Computed values

compound & space group & case & method & remark & result \\
\hline
NiFe3Na3O8 & R-3m & - & PBEsol & doubtful & lattice constant a 5.695 Å; lattice constant c 15.91 Å; density 4.717 g/cm³; mean distance to the nearest neighbour 1.994 Å \\
LuTe3 & - & freestanding sheet & PET-OMat-S (machine-learned potential) & without LO-TO splitting & highest zone-center phonon frequency 136 cm-1 \\